Computed values

When the V(Ba)^{×} defect in Li3Ba2NbN4 [C2/c] (simulation box of 60 atoms) is calculated with DFT-r2SCAN, the calculated widest band gap in the vicinity of the Fermi level is 2.636 eV and the calculated E_LUMO − E_HOMO is 0.000 eV.